First-principles data

## SnMn2W (Fm-3m), +3.6% biaxial strain in the (001) plane
PBEsol results
remark: doubtful
electronic DOS in a window of about ±0.2 eV centered on the Fermi energy: 0.401 states/eV per atom

## A15 Nb3Sn (Pm-3n)
r2SCAN results
electronic DOS in a window of about ±0.2 eV centered on the Fermi energy: 1.386 states/eV per atom

## HfWSe2Te2 (P-6m2), on the lattice of WMoSe2Te2
rev-vdW-DF2 results
electronic DOS in a window of about ±0.2 eV centered on the Fermi energy: 0.688 states/eV per atom

## NaLiNbSe2 (P3m1)
PBE+D3(BJ) results
electronic DOS in a window of about ±0.2 eV centered on the Fermi energy: 0.403 states/eV per atom

## ZrHfC2 (P4/nmm)
PBEsol results
electronic DOS in a window of about ±0.2 eV centered on the Fermi energy: 0.144 states/eV per atom

## MnTe (P63/mmc)
PBEsol results
remark: doubtful
electronic DOS in a window of about ±0.2 eV centered on the Fermi energy: 0.353 states/eV per atom

## Au3Ag3Sn2 (Pmm2), at 10 GPa
LDA results
electronic DOS in a window of about ±0.2 eV centered on the Fermi energy: 0.302 states/eV per atom

## TaHf2S5Se (P3m1), +2% uniaxial strain along [1-100]
PBE+D3(BJ) results
electronic DOS in a window of about ±0.2 eV centered on the Fermi energy: 0.291 states/eV per atom
energy difference ΔE with respect to the unstrained lattice: 3.370 meV per atom
σ (uniaxial, tension positive): 2.659 GPa

## SnPtCo2O4 (C2/m)
PBEsol results
electronic DOS in a window of about ±0.2 eV centered on the Fermi energy: 0.269 states/eV per atom

## InS (Fm-3m), on the lattice of InSe
PBE results
electronic DOS in a window of about ±0.2 eV centered on the Fermi energy: 0.573 states/eV per atom
average vF: 6.749 10⁵ m/s
second-order elastic constant C11: 17.49 GPa
second-order elastic constant C12: 37.65 GPa
second-order elastic constant C44: 19.53 GPa

## CuPbPF (P4/mmm)
PBEsol results
electronic DOS in a window of about ±0.2 eV centered on the Fermi energy: 0.197 states/eV per atom
average vF: 10.47 10⁵ m/s

## IrWO6 (P4/mmm)
PBE results
electronic DOS in a window of about ±0.2 eV centered on the Fermi energy: 0.402 states/eV per atom